First-principles data

formula, space group, case, theory, remark, result
MgTi3Co4, "R-3m, rhombohedral", "neutral Mg_{Co} (next to 6 Co, 3 Mg and 5 Ti), 32-atom cell", r2SCAN, -, density of states within about 0.4 eV of the Fermi energy 0.413 states/eV per atom; spin polarisation in the vicinity of the Fermi level 56.65 %; total spin moment per cell 7.193 Bohr magnetons; highest spin magnetic moment among all atomic sites 1.101 Bohr magnetons
EuPt2Si2, "C2/m, monoclinic", "As_{Si}, 1 in 12", HSE06, -, density of states within about 0.4 eV of the Fermi energy 0.376 states/eV per atom; highest spin magnetic moment among all atomic sites 6.910 Bohr magnetons
SrIn5, "P6/mmm, hexagonal", -, r2SCAN, doubtful, density of states within about 0.4 eV of the Fermi energy 0.536 states/eV per atom
TiPtTe4, "P-3m1, trigonal", -, BEEF-vdW, -, density of states within about 0.4 eV of the Fermi energy 0.549 states/eV per atom
rock-salt CrN, Fm-3m, "F substituting for N, 1 in 16", HSE06, not the ground state, density of states within about 0.4 eV of the Fermi energy 0.126 states/eV per atom; spin polarisation in the vicinity of the Fermi level 26.49 %; total spin moment per cell 48.45 Bohr magnetons; highest spin magnetic moment among all atomic sites 2.716 Bohr magnetons
Ta2Au, "Fmmm, orthorhombic", "Zr_{Ta}, 12.5% Zr", PBEsol, -, density of states within about 0.4 eV of the Fermi energy 0.731 states/eV per atom
A15 Cr3Pt, -, -, rev-vdW-DF2, -, density of states within about 0.4 eV of the Fermi energy 1.385 states/eV per atom
Pt2Ni3, "R-3m, rhombohedral", -, PBEsol, -, density of states within about 0.4 eV of the Fermi energy 1.445 states/eV per atom; spin polarisation in the vicinity of the Fermi level -56.05 %; highest spin magnetic moment among all atomic sites 0.764 Bohr magnetons
Zr2S, "P-3m1, trigonal", -, r2SCAN-L, -, density of states within about 0.4 eV of the Fermi energy 0.475 states/eV per atom
NbIr8, "I4/mmm, tetragonal", "neutral Va_{Ir} (next to 11 Ir and 1 Nb), 27-atom cell", MS0, -, density of states within about 0.4 eV of the Fermi energy 0.946 states/eV per atom
BiTeS2O, "P4/nmm, tetragonal", "neutral Va_{O}, 40-atom cell", PBEsol, -, density of states within about 0.4 eV of the Fermi energy 0.220 states/eV per atom
Ti3Fe, Cmcm, "neutral Ti vacancy (14-fold site), 24-atom cell", HSE12s, -, density of states within about 0.4 eV of the Fermi energy 0.833 states/eV per atom